Computed values

* Cl/Al(111) at a coverage of 14.5 atoms/nm², recoil ejection of AlCl from the surface, kick along the outward normal to the group fragment of 1 Al and 1 Cl as a whole with ligands that it shared with its neighbours, which has 8 Al-Al and 1 Cl-Al bonds to the surface and whose Al lies 5.68 Å below the highest atom, 0.83 nm² cell at 0 K, one trajectory after a recoil of 11.31 eV, the departing fragment being the kicked atoms with any ligands that hung on them, less any that have broken away: r²SCAN molecular dynamics perpendicular kinetic energy of the ejecting fragment, t = 114.27 fs 0.46 eV, perpendicular kinetic energy of the ejecting fragment, t = 183.5 fs 0.15 eV, perpendicular kinetic energy of the ejecting fragment, t = 231.84 fs 0.69 eV, perpendicular kinetic energy of the ejecting fragment, t = 266.79 fs 0.48 eV, perpendicular kinetic energy of the ejecting fragment, t = 305.74 fs 0.60 eV, perpendicular kinetic energy of the ejecting fragment, t = 344.7 fs 0.66 eV
* reaction Rh(acac)(cod)* → Rh(CH3C(O)CHC(CH2)O)(cod)* + H* on Rh(211) precovered with 7.9 NH per nm², 1.78 nm² cell, acac: acetylacetonate, cod: 1,5-cyclooctadiene: harmonic transition-state theory on r²SCAN+rVV10//rev-vdW-DF2 (remark: the same calculation in rev-vdW-DF2 missed its lab check on clean surfaces' barriers; the slab's lower magnetic state isn't used; may be too fast, as any rise to the separated fragments isn't counted) decadic logarithm of the forward rate coefficient in s⁻¹ at 200 °C 1.3, decadic logarithm of the forward rate coefficient in s⁻¹ at 300 °C 3.1, decadic logarithm of the forward rate coefficient in s⁻¹ at 400 °C 4.4
* alpha-GaN, Ca_{Ga}–Mn_{Ga} center, charge +1, spin 1, about Cs symmetry, nucleus: N with 1 Mn at 1.82 Å and 3 Ga at 2.02 to 2.03 Å, 1.82 Å from the atom with the most spin, mean of 2 alike: HSE06 ¹⁴N principal hyperfine coupling constant (smallest in magnitude) -0.30 MHz, intermediate-magnitude principal value of the ¹⁴N hyperfine tensor -1.38 MHz, principal ¹⁴N hyperfine coupling constant of largest magnitude -8.03 MHz, core-polarization contribution to the ¹⁴N isotropic hyperfine coupling constant 1.91 MHz
* dissociation step *CoH(PF₃) → *CoH + *PF₃ on the (110) facet of CoSi₂ terminated by both Co and Si: r²SCAN+rVV10//rev-vdW-DF2 (remark: the same calculation in rev-vdW-DF2 missed its lab check) activation barrier relative to the adsorbed reactant 0.46 eV
* gaseous SnMe(NH2), name: amido(methyl)tin: binary-encounter-Bethe (BEB) theory on G0W0 levels//ωB97X-D3(BJ) (remark: not checked against measurements) position of the maximum in the electron ionisation cross-section 62 eV
* aqueous [Pd(C2H4NO2)(OH)(H2O)], square planar, singlet, ligand bound by 1 amine N and 1 carboxyl O; ligand, in any protonation state: glycinate: B3LYP-D4/C-PCM with 12 explicit outer waters mean coordination bond length ⟨Pd–N(amine)⟩ 2.017 angstrom, Pd–O(ligand carboxyl) bond distance (mean) 2.039 angstrom, mean palladium–oxygen distance for coordinated OH⁻ 2.001 angstrom, average Pd–O distance to the coordinated water molecules 2.105 angstrom, number of solute–H···OH₂ hydrogen bonds to the outer waters 5, H-bond count with outer waters (solute as acceptor) 5
* HfZrO₄ [No. 2], Rh_{Hf} defect, ordered alloy: HSE06 (remark: this charge state isn't settled) shortest Rh–O separation, defect charge -5 2.01 angstrom, rhodium displacement from the lattice site in the -5 charge state 1.54 angstrom
* gas-phase ligand exchange PtH2(CH3)Cp + AlH3 → PtH3Cp + AlH2(CH3): transition-state theory with Eckart tunneling on ωB97M-V//ωB97X-D3(BJ) (remark: not checked against measurements; one step's saddle wasn't found in DFT) log10 of the bimolecular rate constant in cm³/(molecule·s) at 100 °C (high-pressure limit) -18.6, log10 of the bimolecular rate constant in cm³/(molecule·s) at 200 °C (high-pressure limit) -17.5, log10 of the bimolecular rate constant in cm³/(molecule·s) at 300 °C (high-pressure limit) -16.8, log10 of the bimolecular rate constant in cm³/(molecule·s) at 400 °C (high-pressure limit) -16.2
* trigonal Ta₂N [No. 162], V_Ta–B complex, B coordinated by 5 Ta and 2 N, vacancy formation energy included, B from B₂H₆ releasing H₂, removed Ta referenced to elemental Ta: PBEsol on rescaled r²SCAN geometries (remark: not checked against measurements; a site further from the vacancy may bind it more) solution energy E_sol excluding zero-point energy 2.93 eV, ZPE-corrected solution energy (ZPE from r2SCAN) 2.61 eV
* the gas-phase ligand exchange MoO2(acac)2 + BH3 → MoH(O)2(acac) + BH2OC(CH3)(CHC(CH3)(O)), acac: acetylacetonate: PBE0-D3(BJ)//ωB97X-D3(BJ) (remark: not checked against measurements) molar reaction enthalpy Δ_rH at T = 298 K -71.3 kJ/mol
* low-density a-InGaZnO₄ (ρ = 5.53 g/cm³), O atom (bonded to 3 In and 1 Zn; 2.70 Å from the defect) at an O vacancy holding one H (charge -1; as H on metal; the missing O was bonded to 3 In and 1 Zn; nearest metals Zn at 2.1 Å, In at 2.3 Å, In at 2.5 Å, In at 2.5 Å and In at 2.8 Å): HSE06 on r²SCAN geometries (remark: such values missed their lab check; a learned potential made the glass; it may ionize in a larger cell; metals trap two of the electrons, and in HSE06 such forms are almost never as stable as charge +1) nuclear quadrupole coupling constant C_Q of ¹⁷O -2.97 MHz
* C [Fd-3m], B on C's site next to S on C's site, charge 0, spin 1/2, about Cs symmetry, nucleus: S with 3 C at 1.70 to 1.76 Å and 1 B at 1.72 Å, part of the defect and with the most spin: HSE06 (remark: the isotropic part lacks core polarization) isotropic component of the sulfur-33 hyperfine interaction 80.1 MHz, dipolar part T of the ³³S hyperfine tensor (A∥ = A_iso + 2T) 28.3 MHz
* hydroxylated α-Al₂O₃(0001) with a bridging OH density of 15.3 nm⁻², band of the C-C stretch of CH bonded to two C (mixed with the Si-C stretch of C bonded to two C and Si; bend of CH bonded to two C; the 3rd highest in wavenumber of 3 such; one mode per cell) at the reacting site after the step O-H* + SiPh(OMe)3 → O-SiPh(OMe)2* + MeOH, supercell cross-section 1.4 nm²: PBEsol (remark: not checked against measurements; the product may have lower forms) infrared band strength per cell for out-of-plane polarisation 12 km/mol
* SiO₂(101) (α-cristobalite, 4.9 single silanols/nm²), band of the rock of CH3 bonded to N (the highest in wavenumber of 3 such; 3 modes per cell) at the reacting site after the step Hf-O-H* + Hf(NMe2)4 → Hf-O-Hf(NMe2)3* + HNMe2 (earlier: HfCl4 binds at O-H and loses Cl as HCl, then H2O replaces the grafted group's Cl with OH, releasing HCl (three times)), supercell cross-section 1.6 nm²: r²SCAN+rVV10 (remark: such values missed their lab check in r2SCAN+rVV10; the product may have lower forms) lower end of the band's harmonic frequency range 1253 cm^-1, maximum harmonic wavenumber among the band's modes 1281 cm^-1
* isolated TiO₂(101) slab of 6 cation layers cleaved from bulk anatase (I41/amd), 2×1, bare, 1 Ge for Ti per cell (39 Å²), dopants in the middle layers of the film: one-shot HSE06 on r²SCAN+rVV10 orbitals and geometries (remark: not checked against measurements; the k-mesh can miss a band edge) ionisation energy I (mean of top and bottom faces) 8.38 eV
* wurtzite-phase AlN (0001) layer between two grounded Ti-terminated TiN (111) contacts, 8 cation planes thick, rock-salt TiN strained to fit the film, abrupt single-domain model, with 1/3 N removed for each outermost cation at its top interface, polarized toward the top interface: r²SCAN+rVV10 (remark: not checked against measurements) ratio of the out-of-plane polarization in the middle of the film to that of the bulk 100 %